F/a-HfO2 at 6.7 F atoms nm⁻², surface Hf atom (bonded to 4 O and 2 F; 3.4 Å below the surface's top heavy atom) by PBEsol ΔSCF on r2SCAN+rVV10 geometries (remark: its lab check passed, but had no case like this; one small patch, and a learned potential made the glass; the surface is metastable, as it has a lower form; less sure for a transition metal in a compound) → XPS chemical shift of Hf 4f7/2 from the substrate component 0.83 eV
amorphous In-Ga-Zn oxide (In:Ga:Zn = 1:1:4), Zn atom (bonded to 3 O; to 4 O without the defect; 1.78 Å from the defect) at an O vacancy (charge 0; the missing O was bonded to 4 Zn; nearest metals Zn at 1.5 Å, Zn at 1.8 Å, Zn at 1.9 Å, Zn at 2.8 Å and Zn at 3.3 Å) by HSE06 on r2SCAN geometries (remark: such values missed their lab check; a learned potential made the glass; the sign means little, as η is near 1) → zinc-67 quadrupolar coupling C_Q -14.2 MHz
amorphous In-Zn oxide (In:Zn = 1:3), O atom (bonded to 1 In and 3 Zn; 3.20 Å from the defect) at an O vacancy holding two H (charge 0; as two H on metals; the missing O was bonded to 3 In and 1 Zn; nearest metals In at 2.1 Å, Zn at 2.1 Å, In at 2.2 Å, In at 2.6 Å and Zn at 2.9 Å) by HSE06 on r2SCAN geometries (remark: such values missed their lab check; a learned potential made the glass) → ¹⁷O quadrupole coupling C_Q (eQV_zz/h) 2.23 MHz
gaseous SiCl2I, name: dichloroiodosilyl radical by ωB97X-D3(BJ) → Hirshfeld atomic charge of Si 0.24 e, Hirshfeld atomic charge of each Cl -0.10 e, Hirshfeld atomic charge of I -0.04 e, Hirshfeld atomic spin population of silicon 0.62, Hirshfeld spin population ρ_spin of each Cl 0.10, Hirshfeld atomic spin population of iodine 0.17